DFT results

## orthorhombic Zr3N4 (zirconium(IV) nitride) in Pnma, No. 62, H_i defect
r²SCAN, against HSE06's band edges results
defect's donor level, below the conduction-band bottom: 0.19 eV
defect's deepest level, from the nearer band edge: 0.19 eV
defect's acceptor level, above the valence-band top: 1.80 eV
formation energy of interstitial H⁺ at the valence-band top: -0.32 eV

## wadeite (K2ZrSi3O9), V_O defect
r²SCAN, against HSE06's band edges results
defect's donor level, below the conduction-band bottom: 3.70 eV
defect's deepest level, from the nearer band edge: 2.98 eV

## monoclinic Bi2Ti4O11 (bismuth tetratitanate) in C2/m, No. 12, vanadium incorporated on the titanium sublattice
r²SCAN, against HSE06's band edges results
defect's donor level, below the conduction-band bottom: 1.25 eV
defect's acceptor level, above the valence-band top: 2.78 eV
defect's deepest level, from the nearer band edge: 1.25 eV

## rhombohedral Al2CO (aluminum monoxycarbide) in R-3m, No. 166, Na_i defect
a hydrogen-like model (on r²SCAN's band mass) results
remark: a hydrogen-like estimate
defect's donor level, below the conduction-band bottom: 0.02 eV
defect's deepest level, from the nearer band edge: 0.02 eV

## orthorhombic Ti3GeO8 in C222, No. 21, Ga_Ge defect
r²SCAN, against HSE06's band edges results
defect's donor level, below the conduction-band bottom: 3.12 eV
defect's acceptor level, above the valence-band top: 0.84 eV
defect's deepest level, from the nearer band edge: 0.84 eV

## triclinic In4Sn3O12 in P-1, No. 2, B_i defect
a hydrogen-like model (on r²SCAN's band mass) results
remark: a hydrogen-like estimate
defect's donor level, below the conduction-band bottom: 0.01 eV
defect's deepest level, from the nearer band edge: 0.09 eV

## monoclinic HfGe2O6 in C2/c, No. 15, N_i defect
r²SCAN, against HSE06's band edges results
defect's donor level, below the conduction-band bottom: 3.40 eV
defect's acceptor level, above the valence-band top: 3.03 eV
defect's deepest level, from the nearer band edge: 2.94 eV

## β-strontium aluminate in P63, No. 173, Zn_i defect
r²SCAN, against HSE06's band edges results
defect's donor level, below the conduction-band bottom: 1.59 eV
defect's deepest level, from the nearer band edge: 1.59 eV